According to PET-MAD-S 1.6 (machine-learned potential), S substituting for Br in Ag3Br2Cl2 in P-1 (1 in 10) has a substitution energy of 1.38 eV.
According to r²SCAN+D3(BJ), Pb substituting for Sb in SbAsTe3 in C2/m (1 in 6) has a substitution energy of -0.20 eV.
At the SevenNet-0 (machine-learned potential) level, Hf-site Zr (ZrHf) in Hf2 P1 Se2 in R-3m (substitution level 1/14) (remark: doubtful: it includes the strain energy of another functional's geometry) shows a substitution energy of -0.05 eV.
At the MACE-MPA-0 (machine-learned potential) level, Sb-site Bi (BiSb) in La1 Ni1 Rh1 Sb1 Sn1 in Cmme (substitution level 1/6) shows a substitution energy of 0.89 eV.
At the MACE-MPA-0 (machine-learned potential) level, Mg-site Pt (PtMg) (3-fold site) in low-pressure Mg3BN3 (substitution level 1/24) shows a substitution energy of 3.09 eV.
According to PBEsol+D3(BJ), Ag-site Pb (PbAg) in Ag2 Ge1 S3 in Cm (substitution level 1/12) (remark: doubtful: it includes the strain energy of another functional's geometry) has a substitution energy of -0.02 eV.
At the MACE-MPA-0+D3(BJ) (machine-learned potential) level, B substituting for Al (site 1 of 3) in GaAl5N5P in R3 (1 in 10) shows a substitution energy of 1.97 eV.
At the GAM level, Al-site Co (CoAl) (site 1 of 3) in Al2 Cu3 Ga1 Se6 in C2 (substitution level 1/8) (remark: doubtful: it includes the strain energy of another functional's geometry) shows a substitution energy of 1.22 eV.
At the SevenNet-0 (machine-learned potential) level, F-site O (OF) in F6 Ge1 Tl2 in Fm-3m (substitution level 1/24) shows a substitution energy of 2.67 eV.
According to PET-OMat-S (machine-learned potential), Nb-site Ru (RuNb) in Nb2 O5 in P-1 (substitution level 1/8) has a substitution energy of 6.55 eV.
At the rMS-RPBEl level, Mg-site Hf (HfMg) in wurtzite MgTe in P63mc (substitution level 1/18) (remark: doubtful: it includes the strain energy of another functional's geometry) shows a substitution energy of 3.11 eV.
At the PET-OMat-S (machine-learned potential) level, C-site Cl (ClC) in C2 Ge1 In1 Mo4 in P-6m2 (substitution level 1/8) shows a substitution energy of 3.07 eV.
According to DFT (PBEsol), Pb substituting for Fe in FeF3 in I41/amd (1 in 8) (remark: doubtful: two programs disagree under PBEsol) has a substitution energy of 0.89 eV.
According to r2SCAN meta-GGA, Sc-site Nb (NbSc) (site 2 of 3) in Ir6 Sc5 Sn1 in C2/m (substitution level 1/10) has a substitution energy of 1.49 eV.
At the r2SCAN meta-GGA level, C-site P (P_C) (site 4 of 6) in C8 Nb1 Ta4 V3 in Pmm2 (substitution level 1/16) shows a substitution energy of 2.01 eV.
At the vdW-DF-cx level, Y substituting for Te in TeO3 in R-3c (1 in 8) (remark: doubtful: it includes the strain energy of another functional's geometry) shows a substitution energy of -1.56 eV.
At the PET-MAD-S 1.6 (machine-learned potential) level, As-site Se (SeAs) in ordered ScP0.5As0.5 in P4/mmm (substitution level 1/8) shows a substitution energy of -0.91 eV.
At the HSE06 hybrid DFT level, Ga-site Zn (ZnGa) in Au3 Ga1 Mg4 in P4/mmm (substitution level 1/4) (remark: doubtful: it includes the strain energy of another functional's geometry) shows a substitution energy of -0.05 eV.
According to optB86b-vdW, Ge-site In (InGe) in Fe5 Ge3 in P63/mcm (substitution level 1/12) (remark: doubtful: it includes the strain energy of another functional's geometry) has a substitution energy of 0.79 eV.
According to BLYP+D3(BJ), S-site Se (SeS) in Ag1 Cu1 S1 in Cmcm (substitution level 1/8) (remark: doubtful: it includes the strain energy of another functional's geometry) has a substitution energy of 0.63 eV.
According to HSE06 hybrid DFT, Ge-site Sn (SnGe) in Ge1 N4 Si1 Zn2 in I-4 (substitution level 1/4) (remark: doubtful: it includes the strain energy of another functional's geometry) has a substitution energy of 1.49 eV.
According to DFT (PBEsol), Ir-site Ni (NiIr) in Ir1 Li1 O6 Sr3 in R-3c (substitution level 1/4) (remark: doubtful) has a substitution energy of 0.52 eV.
According to DFT (PBEsol), Fe-site Mn (MnFe) in Fe1 Nb2 in I4/mcm (substitution level 1/8) has a substitution energy of 0.36 eV.
At the PET-OMat-S (machine-learned potential) level, Cd-site Al (AlCd) in Ca1 Cd1 F6 Rb2 in Fm-3m (substitution level 1/4) shows a substitution energy of -3.42 eV.